When a (1 1 1)-oriented surface of Ru₆Nb₂B (Fm3̄m, #225) (film thickness 9.1 Å) is calculated with r²SCAN+D3(BJ)-ATM, the electronic DOS in a window of about ±0.2 eV centered on the Fermi energy is 1.003 states/eV per atom.

When Sn₂AuSb (R3̄m, #166) is calculated with optB86b-vdW, the electronic DOS in a window of about ±0.2 eV centered on the Fermi energy is 0.429 states/eV per atom and the mean carrier speed at the Fermi energy is 9.750 10⁵ m/s.

We ran DFT-LDA on a (1 1 0)-oriented surface of MoHfSi₄ (P4/mmm, #123) (film thickness 6.8 Å) and found that its electronic DOS in a window of about ±0.2 eV centered on the Fermi energy is 0.665 states/eV per atom.

When Zn₄Cu₄Hf (I4/mmm, #139) is calculated with rev-vdW-DF2, the electronic DOS in a window of about ±0.2 eV centered on the Fermi energy is 0.307 states/eV per atom.

We ran HSE06 hybrid DFT on MoTa₂ (P3̄m1, #164) and found that its electronic DOS in a window of about ±0.2 eV centered on the Fermi energy is 0.836 states/eV per atom.

When the (100) surface of Hf2Ge (I4/mcm) (9.8 Å film) is calculated with HSE06 hybrid DFT, the electronic DOS in a window of about ±0.2 eV centered on the Fermi energy is 0.473 states/eV per atom.

We ran r2SCAN meta-GGA on a (1 1 0)-oriented surface of Ag₃Pd₅ (Fmmm, #69) (film thickness 4.5 Å) and found that its electronic DOS in a window of about ±0.2 eV centered on the Fermi energy is 0.778 states/eV per atom.

When the (11-20) surface of Ag4Cu3Al (R3m) (7.0 Å film) is calculated with GGA-PBEsol, the electronic DOS in a window of about ±0.2 eV centered on the Fermi energy is 0.274 states/eV per atom.

When a (0 1 0)-oriented surface of PdNbSi (Pnma, #62) (film thickness 7.5 Å) is calculated with rMS-RPBEl, the electronic DOS in a window of about ±0.2 eV centered on the Fermi energy is 0.725 states/eV per atom.

We ran optB88-vdW on ordered W₀.₆₂₅Mo₀.₃₇₅ (R32, #155) (remark: doubtful) and found that its electronic DOS in a window of about ±0.2 eV centered on the Fermi energy is 0.417 states/eV per atom.

When a (1 0 0)-oriented surface of AlAg (C2/m, #12) (film thickness 12.2 Å) is calculated with HSE06 hybrid DFT, the electronic DOS in a window of about ±0.2 eV centered on the Fermi energy is 0.312 states/eV per atom.

When the (001) surface of Fe3Pt2Pd (P2/m) (19.6 Å film) is calculated with GGA-PBEsol, the electronic DOS in a window of about ±0.2 eV centered on the Fermi energy is 0.779 states/eV per atom, the spin polarisation near the Fermi level is -50.81 % and the max. atomic spin moment ms is 3.005 μ_B.

We ran r²SCAN+D3(BJ) on a (1 0 0)-oriented surface of RuZr₂Ge₂ (P4/mbm, #127) (film thickness 6.4 Å) and found that its electronic DOS in a window of about ±0.2 eV centered on the Fermi energy is 0.657 states/eV per atom.

When a (101) slab of AuFe₂Zr₃ (~9 Å thick, indexed on the ordered crystal's axes, outermost Fe replaced by Ru) is calculated with GGA-PBEsol, the electronic DOS in a window of about ±0.2 eV centered on the Fermi energy is 0.901 states/eV per atom, the spin polarisation near the Fermi level is 14.62 % and the max. atomic spin moment ms is 0.378 μ_B.

We ran HSE06 hybrid DFT on MoTaSi (P6̄2m, #189) and found that its electronic DOS in a window of about ±0.2 eV centered on the Fermi energy is 0.243 states/eV per atom.

We ran HSE06 hybrid DFT on a (0 0 1)-oriented surface of Mo₂W₃Nb (Imma, #74) (film thickness 9.0 Å) and found that its electronic DOS in a window of about ±0.2 eV centered on the Fermi energy is 0.529 states/eV per atom.

When the (10-10) surface of ScV2B6 (P6/mmm) (18.1 Å film) is calculated with r2SCAN meta-GGA, the electronic DOS in a window of about ±0.2 eV centered on the Fermi energy is 0.273 states/eV per atom.

When the (100) surface of PdAu2Zn6 (C2/m) (8.3 Å film) is calculated with GGA-PBEsol (remark: doubtful), the electronic DOS in a window of about ±0.2 eV centered on the Fermi energy is 0.371 states/eV per atom.

When a (1 1 0)-oriented surface of ZnMoZrHf (P4mm, #99) (film thickness 9.5 Å) is calculated with r2SCAN meta-GGA, the electronic DOS in a window of about ±0.2 eV centered on the Fermi energy is 0.973 states/eV per atom.

When a 2D sheet of SnZrS₂Te₂ (Pm, #6) (3 layers thick) is calculated with r²SCAN+D3(BJ), the electronic DOS in a window of about ±0.2 eV centered on the Fermi energy is 0.250 states/eV per atom.

We ran r²SCAN+SOC on the (100) surface of NbW4 (C2/m) (13.0 Å film) and found that its electronic DOS in a window of about ±0.2 eV centered on the Fermi energy is 0.567 states/eV per atom.

We ran r²SCAN+SOC on a (0 0 1)-oriented surface of Pd₇MgSb₂As₂ (C2/m, #12) (film thickness 15.0 Å) and found that its electronic DOS in a window of about ±0.2 eV centered on the Fermi energy is 0.458 states/eV per atom.

We ran HSE06 hybrid DFT on a (1 0 0)-oriented surface of AlPd₅Mg₂ (Pbam, #55) (film thickness 13.5 Å) and found that its electronic DOS in a window of about ±0.2 eV centered on the Fermi energy is 0.249 states/eV per atom.

When a (1 0 0)-oriented surface of Sn₃IrCa (I4mm, #107) (film thickness 9.5 Å) is calculated with DFT-LDA, the electronic DOS in a window of about ±0.2 eV centered on the Fermi energy is 0.513 states/eV per atom.

We ran r2SCAN meta-GGA on a (1 0 0)-oriented surface of Co₅Cr (C2/m, #12) (film thickness 11.0 Å) (remark: doubtful) and found that its electronic DOS in a window of about ±0.2 eV centered on the Fermi energy is 0.896 states/eV per atom, its spin polarisation near the Fermi level is -40.93 % and its max. atomic spin moment ms is 2.994 μ_B.

We ran r2SCAN meta-GGA on CoRuMgSi (F4̄3m, #216) and found that its electronic DOS in a window of about ±0.2 eV centered on the Fermi energy is 0.393 states/eV per atom and its mean carrier speed at the Fermi energy is 5.867 10⁵ m/s.

We ran r²SCAN+rVV10 on the (11-20) surface of Zr2Ni3CuGa2 (P3m1) (6.1 Å film) and found that its electronic DOS in a window of about ±0.2 eV centered on the Fermi energy is 0.817 states/eV per atom.

We ran r2SCAN meta-GGA on the (10-10) surface of Nb2Cu3Al (P63/mmc) (12.8 Å film) and found that its electronic DOS in a window of about ±0.2 eV centered on the Fermi energy is 0.736 states/eV per atom and its max. atomic spin moment ms is 0.515 μ_B.

When a (1 1 0)-oriented surface of NiMg₅ (P4/mmm, #123) (film thickness 4.4 Å) is calculated with MVS, the electronic DOS in a window of about ±0.2 eV centered on the Fermi energy is 0.509 states/eV per atom.

When VMn2Zn (P4/mmm) is calculated with GGA-PBEsol (remark: doubtful), the electronic DOS in a window of about ±0.2 eV centered on the Fermi energy is 0.462 states/eV per atom, the mean carrier speed at the Fermi energy is 2.244 10⁵ m/s, the spin polarisation near the Fermi level is -49.82 %, the Hill shear modulus is 94.10 GPa, the Hill-averaged Young's modulus is 238.8 GPa and the C11 is 289.7 GPa.

When a (0 1 0)-oriented surface of Mo₅Sc (Cmmm, #65) (film thickness 9.6 Å) is calculated with r²SCAN+SOC, the electronic DOS in a window of about ±0.2 eV centered on the Fermi energy is 1.430 states/eV per atom.

When a 2D sheet of Bi2Te3-type In₂Te₃ (R3̄m, #166) (layer number N = 1) is calculated with rev-vdW-DF2, the electronic DOS in a window of about ±0.2 eV centered on the Fermi energy is 0.466 states/eV per atom.